DFT results

| crystal | space group | system | theory | remark | equilibrium activation energy for diffusion by the vacancy mechanism, relative to its most stable site [eV] |
|---|---|---|---|---|---|
| osmium (Os) | P6$_{3}$/mmc, hexagonal | Ag impurity | optB86b-vdW on r2SCAN geometries | the same calculation in r2SCAN missed its lab check on differences between solutes | 5.83 |
| Al | Fm-3m | dissolved Ru | optB86b-vdW on r2SCAN geometries | the same calculation in r2SCAN missed its lab check on differences between solutes | 2.42 |